Calculated properties

formula & symmetry & method & result \\
\hline
Al$_{10}$Si$_{2}$O$_{19}$ & #6 & r²SCAN + spin-orbit coupling & valence-band spin-splitting energy 1 meV; conduction-electron spin splitting 0.00 meV \\
Zr$_{2}$Ti$_{4}$Zn$_{3}$N$_{3}$ & #15 & DFT (r2SCAN) & formation energy per atom -1.20 eV/atom \\
Rh$_{2}$MoIn & #123 & DFT (r2SCAN) & atomic volume 15.5 Å3/atom \\
CaLa$_{2}$Cu$_{2}$O$_{6}$ & #139 & DFT (r2SCAN) & largest local spin moment inside an integration sphere 0.49 μ_B \\
PtO(PO4) & C2/c & DFT (r2SCAN) & elastic constant C$_{11}$ 316 GPa; elastic constant C$_{12}$ 43.6 GPa; elastic constant C$_{13}$ 115 GPa; elastic constant C$_{22}$ 93.6 GPa; elastic constant C$_{23}$ 53.3 GPa; elastic constant C$_{33}$ 233 GPa \\
FeRh$_{2}$Pt$_{6}$ & #136 & DFT (r2SCAN) & n(Fe 3d) per atom summed over filled states 6.4; centre of gravity of the occupied Fe 3d states with respect to the Fermi energy -3.85 eV; n(Rh 4d) per atom summed over filled states 8.2; centre of gravity of the occupied Rh 4d states with respect to the Fermi energy -2.65 eV; n(Pt 5d) per atom summed over filled states 8.9; centre of gravity of the occupied Pt 5d states with respect to the Fermi energy -3.58 eV \\
Fr3IrF6 & C2/m & r²SCAN shifted to the HSE06 gap + spin-orbit coupling & direct absorption edge (α = 1 μm⁻¹) 5.68 eV; theoretical absorption onset energy minus bandgap 2.08 eV; direct absorption edge (α = 10 μm⁻¹) 8.00 eV; direct absorption coefficient at 589 nm 0.00 per μm; maximum theoretical PV efficiency for a 0.5-micrometer-thick absorber (direct absorption only) 0.0 % \\
LaScIn$_{6}$ & #123 & DFT (r2SCAN) & atomic volume 24.9 Å3/atom \\
Rb$_{2}$CuHgCl$_{6}$ & #139 & r²SCAN+U+rVV10 & theoretical band-gap energy 1.04 eV \\
Sc$_{3}$SiTe$_{2}$ & #12 & DFT (r2SCAN) & total DOS at the Fermi energy calculated with SOC 0.43 per eV per atom \\
K$_{3}$Ac$_{2}$BiO$_{6}$ & #12 & r²SCAN + spin-orbit coupling & valence-band spin-splitting energy 0.00 meV; k-linear spin-splitting coefficient of the valence band 0.00 eV Å; conduction-electron spin splitting 0.00 meV; linear spin-splitting coefficient of the conduction band 0.00 eV Å \\
Rb$_{3}$CePm$_{2}$Se$_{6}$ & #12 & r²SCAN+rVV10 & formation energy per atom -2.03 eV/atom \\